Simulation summary

Y3Ir8Cu (space group No. 160) by r2SCAN → formation energy -0.58 eV/atom
C14H22CoN4O10 (space group No. 2) by r2SCAN+rVV10 → formation energy -0.36 eV/atom
Ca3InN3 (space group No. 63) by r2SCAN → formation energy -0.76 eV/atom
γ-copper(I) chloride by r2SCAN → formation energy -0.55 eV/atom; vs experimental value: formation enthalpy = -134.7 kJ/mol, or -0.698 eV/atom (zincblende, 298 K)